bare Si0.5Ge0.5(100) in the p(2×2) buckled-dimer reconstruction, C atom (in CH3; bonded to 3 H, and to Si of the surface) of reacted Pt(MeCp)Me3 (split into C8H13Pt (on Ge and Si) and CH3 (on Si)), adsorbate coverage of 0.82 per nm²
functional: PBEsol ΔSCF on r2SCAN+rVV10 geometries
remark: not checked against measurements; one random arrangement of the alloy; other products may be lower
core-level C 1s binding-energy shift (relative to C bonded to 3 H and Pt in gaseous Pt(MeCp)Me3): -0.62 eV

α-cristobalite SiO2(101) with 4.9 single silanols per nm², C atom (in C10H15Sr; bonded to 3 C and Sr; one of 5 alike) of reacted Sr(C5Me5)2 (split into C10H15Sr (on O) and C10H16 (with H from the slab, with no bond to the surface)), coverage 0.61 per nm²
functional: r2SCAN ΔSCF on r2SCAN+rVV10 geometries
remark: not checked against measurements; other products may be lower
core-level C 1s binding-energy shift (relative to C bonded to 3 C and Sr in gaseous Sr(C5Me5)2): -0.26 eV
initial-state part of the C 1s shift (relative to C bonded to 3 C and Sr in gaseous Sr(C5Me5)2): 0.21 eV
final-state (screening) part of the C 1s shift (relative to C bonded to 3 C and Sr in gaseous Sr(C5Me5)2): -0.47 eV

clean Si(100)-p(2×2) with buckled dimers, C atom (bonded to 3 H and Pt; C-Pt 2.12 Å; one of 2 alike) of intact adsorbed Pt(MeCp)Me3, adsorbate coverage of 0.85 per nm²
functional: r2SCAN ΔSCF on r2SCAN+rVV10 geometries
remark: not checked against measurements; partly dissociated, with a bond stretched by over 18%; at best metastable, as a reacted form is lower
core-level C 1s binding-energy shift (relative to C bonded to 3 H and Pt in gaseous Pt(MeCp)Me3): -1.20 eV
initial-state part of the C 1s shift (relative to C bonded to 3 H and Pt in gaseous Pt(MeCp)Me3): 0.35 eV
final-state (screening) part of the C 1s shift (relative to C bonded to 3 H and Pt in gaseous Pt(MeCp)Me3): -1.55 eV

non-crystalline Al2O3 carrying 7.2 OH per nm² of surface, C atom (in a molecule with no bond to the surface; bonded to 3 H and C) of intact adsorbed Pt(MeCp)Me3, adsorbate coverage of 0.90 per nm²
functional: HSE06 ΔSCF on r2SCAN+rVV10 geometries
remark: not checked against measurements; one small patch, and a learned potential made the glass; the surface is metastable, as it has a lower form
core-level C 1s binding-energy shift (relative to C bonded to 3 H and C in gaseous Pt(MeCp)Me3): -1.18 eV

clean (111) surface of copper, C atom (in C6H14N; bonded to 3 H and C; one of 4 alike) of the adsorbed product of the step SiH3(NiPr2) → SiH3* + NiPr2*, adsorbate coverage of 1.14 per nm²
functional: PBEsol ΔSCF on r2SCAN+rVV10 geometries
remark: not checked against measurements; the product may have lower forms
core-level C 1s binding-energy shift (relative to C bonded to 3 H and C in gaseous SiH3(NiPr2), after adding the adsorbate-free surface's work function): -1.18 eV

SiO2 (nitrided) on SiC (4H polytype, polar planes), C atom (bonded to 1 O at 1.42 Å and 3 Si at 1.89 to 1.95 Å; 3.2 Å from the defect's centre; 0.8 Å into the 4H-SiC from the interface at the C face (000-1) of 4H-SiC) at interstitial H (charge +1; 0.2 Å into the amorphous SiO2 from the interface at the C face (000-1) of 4H-SiC) in a stack
functional: HSE06 ΔSCF
remark: atoms' shifts narrowly missed their lab check; one small model of the interface
core-level C 1s binding-energy shift (relative to the mean line inside the 4H-SiC without the defect): 2.89 eV

clean a-InGaZnO4 slab, C atom (bonded to 3 H and N; one of 8 alike) of intact adsorbed Hf(NMe2)4, adsorbate coverage of 0.86 per nm²
functional: r2SCAN ΔSCF on r2SCAN+rVV10 geometries
remark: not checked against measurements; one small patch, and a learned potential made the glass; partly dissociated, with a bond stretched by over 18%
core-level C 1s binding-energy shift (relative to C bonded to 3 H and N in gaseous Hf(NMe2)4, a mean over 8 such atoms): 0.59 eV
initial-state part of the C 1s shift (relative to C bonded to 3 H and N in gaseous Hf(NMe2)4, a mean over 8 such atoms): 1.48 eV
final-state (screening) part of the C 1s shift (relative to C bonded to 3 H and N in gaseous Hf(NMe2)4, a mean over 8 such atoms): -0.89 eV

surface-hydroxylated m-ZrO2(-111) (4.5 OH_br/nm²), C atom (in C3H9NOZr; bonded to 2 H, N and C) of the adsorbed product of the step (O)2Zr(NEtMe)2* + H2O → (O)2Zr(NEtMe)(OH)* + HNEtMe (earlier: Zr(NEtMe)4 binds at O-H and loses NEtMe as HNEtMe, then the grafted group loses NEtMe as HNEtMe to another O-H), adsorbate coverage of 0.75 per nm²
functional: HSE06 ΔSCF on r2SCAN+rVV10 geometries
remark: not checked against measurements; the product may have lower forms
core-level C 1s binding-energy shift (relative to C bonded to 2 H, N and C in gaseous Zr(NEtMe)4): -0.49 eV

clean (0001) surface of ruthenium, C atom (bonded to O and Co) of intact adsorbed Co(CO)3(NO), adsorbate coverage of 0.99 per nm²
functional: RPBE ΔSCF on r2SCAN+rVV10 geometries
remark: not checked against measurements; partly dissociated, with a bond stretched by over 18%
core-level C 1s binding-energy shift (relative to C bonded to O and Co in gaseous Co(CO)3(NO), after adding the adsorbate-free surface's work function): -2.98 eV

hydroxylated m-HfO2(-111) slab with 2.3 singly coordinated and 2.3 bridge-bonded OH groups per nm² of surface, C atom (bonded to N and 3 C; one of 2 alike) of intact adsorbed W(NtBu)2(NMe2)2, adsorbate coverage of 0.57 per nm²
functional: HSE06 ΔSCF on r2SCAN+rVV10 geometries
remark: not checked against measurements; at best metastable, as a reacted form is lower
core-level C 1s binding-energy shift (relative to C bonded to N and 3 C in gaseous W(NtBu)2(NMe2)2): 0.10 eV

clean (0001) surface of cobalt, C atom (in C11H10Co2O5; bonded to O and Co, and to Co of the surface) of the adsorbed product of the step CCTBA → CO* + C11H10Co2O5* (CCTBA dissociates at its Co-C bond), adsorbate coverage of 1.19 per nm²
functional: RPBE ΔSCF on r2SCAN+rVV10 geometries
remark: not checked against measurements; the product may have lower forms
core-level C 1s binding-energy shift (relative to C bonded to O and Co in gaseous CCTBA, a mean over 6 such atoms, after adding the adsorbate-free surface's work function): -2.61 eV

bare (10-10) β-Si3N4, C atom (in C3H9Si; bonded to 3 H and Si; C-Si 1.88 Å) of reacted SiMe3Cl (split into C3H9Si (on N) and Cl (on Si)), adsorbate coverage of 0.76 per nm²
functional: r2SCAN ΔSCF on r2SCAN+rVV10 geometries
remark: not checked against measurements; other products may be lower
core-level C 1s binding-energy shift (relative to C bonded to 3 H and Si in gaseous SiMe3Cl): -0.59 eV
initial-state part of the C 1s shift (relative to C bonded to 3 H and Si in gaseous SiMe3Cl): 0.58 eV
final-state (screening) part of the C 1s shift (relative to C bonded to 3 H and Si in gaseous SiMe3Cl): -1.17 eV